Calculated properties

crystal & system & theory & remark & result \\
\hline
2H-aluminum nitride & N monovacancy, charge -2, spin 1/2, about Cs symmetry, nucleus: Al with 4 N at 1.87 to 1.91 Å, 3.35 Å from the atom with the most spin, mean of 2 alike & HSE06 & the isotropic part lacks core polarization & principal ²⁷Al hyperfine value (smallest in size) 11.9 MHz; principal ²⁷Al hyperfine value (middle in size) 12.2 MHz; principal ²⁷Al hyperfine value (largest in size) 14.6 MHz \\
manganese at the Σ5 (001) twist grain boundary in face-centered cubic iridium & 0.74 nm² per solute atom & r²SCAN & only its sign was checked against measurements & Rice-Wang change in the work of separation per solute atom (negative if embrittling) (solute left where the cleavage finds it) -0.14 eV; change in the work of separation per area (solute left where the cleavage finds it) -0.03 J/m² \\
H_i in a-In-Zn-O (In:Zn = 1:2) & q = -1, O–H group with O–In = 2.22, 2.23 Å and H···O = 2.38 Å to the next O & r²SCAN & a learned potential made the glass; this method's wavenumbers just missed their lab check & harmonic O-H stretch wavenumber 3716 cm-1; O-H bond length 0.968 Å; Bader charge of H 0.54 e \\
the reaction SiI3* → SiI2* + I* on Ni/Si-terminated NiSi(111) & - & rev-vdW-DF2 & - & Si-I distance in the transition state (breaking bond) 3.20 Å; magnitude of the transition state's imaginary frequency (rigid slab) 48 cm-1; net Bader charge on the adsorbate in the transition state -0.23 e; zero-point correction to the forward barrier -0.01 eV \\